Computed values

compound, system, functional, result
the transition state of the gas-phase protolysis Ru(C2H5)Cp(CO)2 + N2H4 → Ru(NH2NH)(C2H5)(CO)2 + CpH, singlet path, ωB97X-D3(BJ), Ru···C separation in the bond undergoing cleavage 2.58 Å; MBO(Ru–C) for the breaking bond 0.54; H···N separation in the bond undergoing cleavage 1.36 Å; MBO(H–N) for the breaking bond 0.32; Ru-N distance (forming bond) 2.06 Å; MBO(Ru···N) for the bond being formed 0.92
transition state of the gas-phase ligand exchange Ru(C2H5)Cp(CO)2 + AlI3 → RuCpI(CO)2 + Al(C2H5)I2, on the S = 0 spin surface, ωB97X-D3(BJ), Ru···C separation in the bond undergoing cleavage 3.11 Å; MBO(Ru–C) for the breaking bond 0.14; Al···I separation in the bond undergoing cleavage 2.57 Å; MBO(Al–I) for the breaking bond 0.80; Ru-I distance (forming bond) 3.40 Å; MBO(Ru···I) for the bond being formed 0.23